First-principles data

SiO2 glass of ordinary density modelled by the bond-switching method, reaction Si-O + HBr → Si-Br + H-O of one molecule with one Si-O bond, for cleavage of one 1.64 Å bond selected for a low transition-state energy, where the attacked Si has 4 O neighbors and the departing O has 2 Si neighbors, with an Si–O–Si angle of 113° by r2SCAN on r2SCAN+rVV10 geometries (remark: barely checked against measurements; the glass is a bond-switching model; probably about 0.2 eV too low, to judge by coupled cluster on molecules; the highest of 2 saddles) → transition state energy E_TS (referenced to the free gas and pristine glass) 0.95 eV, E_TS − E(lowest state of the molecule beside the bond) 0.89 eV
tellurantimony (Sb2Te3), Ag on the Sb site (Ag_Sb), μ_i = μ_i(pure element) for every species by rev-vdW-DF2 with HSE06 band edges (remark: an unsure finite-size correction; not checked against measurements) → defect formation energy with E_F halfway between the VBM and CBM 0.05 eV, preferred defect charge q with the electron chemical potential at mid-gap -2 e
monoclinic HfO2(-111), bare before 0.8 nm⁻² of HF was added, recoil ejection of Hf from the surface, Hf pushed directly away from the surface along its normal, 6 Hf-O and 1 Hf-F bonds holding it, 1.71 Å beneath the uppermost atom, 1.31 nm² cell at 0 K by RPBE on r2SCAN geometries (remark: not checked against measurements) → rigid dissociation energy for loss of neutral Hf (no atoms relaxed) 23.49 eV
monoclinic ZrO2 (P21/c), interstitial O, net spin 1 μB at charge +1 and 0 μB at charge 0 by HSE06 (remark: one charge is never the lowest (negative U)) → transition level ε(+1/0) measured from the VBM 0.99 eV, transition level ε(+1/0) measured down from the CBM 4.30 eV
ZnSe (F-43m) with Na on 3.12% of the Zn sites (6.9×10²⁰ cm⁻³), periodic array of neutral dopants, at the undoped r2SCAN lattice, no spin-orbit coupling by TASK on r2SCAN geometries (remark: not checked against measurements) → zone-folding-corrected Fermi velocity ratio v_F(doped)/v_F(undoped band) 0.88, Bloch spectral weight of the unfolded band at the Fermi level E_F 84 %, sodium admixture in the band at the Fermi energy 0.2 %, host band weight on the substitution site before doping (at the Fermi surface) 0.7 %
corundum (Al2O3), pair made of C on the O site and Si on the Al site (C_O–Si_Al), charge +1, spin 1, about C1 symmetry, nucleus: O with 4 Al at 1.85 to 1.99 Å, 2.66 Å from the atom with the most spin by DD-PBE0 on HSE06 geometries → ¹⁷O isotropic hyperfine coupling constant -9.27 MHz, anisotropic part b of the ¹⁷O hyperfine interaction (A∥ = a_iso + 2b) -4.00 MHz, eQV_zz/h at the ¹⁷O nucleus 2.28 MHz, local spin population from Voronoi analysis 0.045 electrons
α-quartz GeO2, pair made of P on the Ge site and an O vacancy (P_Ge–V_O), charge -1, C1 symmetry, local vibrational mode: the highest of 7, mainly a stretch of O-P by r²SCAN (remark: its lab check passed, but had no case like this) → mode frequency (harmonic) 1220 1/cm, harmonic vibrational frequency with ¹⁸O substituted for ¹⁶O at an O site 1.48 Å from the defect P atom 1183 1/cm
amorphous Ga2O3 (a-Ga2O3), H atom (neighbours Ga at 1.59 Å (which has 3 O), Ga at 2.19 Å (4 O); nearest O at 2.46 and 2.58 Å) at an O vacancy holding one H (charge 0; as H on metal; the missing O was bonded to 3 Ga; nearest metals Ga at 1.9 Å, Ga at 2.1 Å, Ga at 2.1 Å, Ga at 3.1 Å and Ga at 3.6 Å) by LAK on r2SCAN geometries (remark: a learned potential made the glass; this form is never the stable one in HSE06) → s-like net spin within the atom's PAW radius 0.001 electrons
dissociative electron ionisation of an isolated TaCl4(OH) molecule into TaCl3(OH)⁺, atomic chlorine and 2 outgoing electrons by CCSD(T)//ωB97X-D3(BJ) (remark: not checked against measurements) → 0 K thermochemical threshold energy 10.51 eV
4H-SiC(000-1) surface with every top-layer C capped by one H, after 1.0 H per nm² are exchanged for Cl, A = 0.98 nm² per surface cell by r2SCAN+rVV10 (remark: on the hexagonally stacked one of this polytype's two terraces; this method missed its lab check on level shifts) → E_HOMO of the slab's top half (vs. vacuum level) -4.56 eV, lowest unoccupied eigenvalue of the upper half of the slab, aligned to the vacuum level -1.70 eV
Cl transfer to the surface (SiHCl3* → SiHCl2* + Cl*) on the Si-terminated Mo3Si(110) slab with a preadsorbed Br layer of 7.4 atoms nm⁻², lateral cell area: 1.35 nm² by harmonic transition-state theory on r2SCAN+rVV10//rev-vdW-DF2 (remark: the same calculation in rev-vdW-DF2 missed its lab check on clean surfaces' barriers; the barrier may be too high, as the path starts above the reactants' lowest state; the layer rearranges into a higher form than its reference, and a lower one may exist; a lower path may have been missed) → log10 k_fwd (s⁻¹) at 200 °C -14.6, log10 k_fwd (s⁻¹) at 300 °C -10.1, log10 k_fwd (s⁻¹) at 400 °C -6.9, log10 γ (reaction probability per gas-phase collision with the surface, no blocking by the layer, 300 °C) -23.4
HfZrO4 (No. 7), pair made of Al on the Zr site and Si on the Hf site (Al_Zr–Si_Hf), polar orthorhombic phase, Hf and Zr in alternate (001) planes, charge 0, spin 1/2, about C1 symmetry, nucleus: Zr with 7 O at 2.03 to 2.33 Å, 3.58 Å from the atom with the most spin by r2SCAN on HSE06 geometries (remark: a lower, rearranged state exists) → C_Q(⁹¹Zr) -33.0 MHz, local spin population from Voronoi analysis -0.002 electrons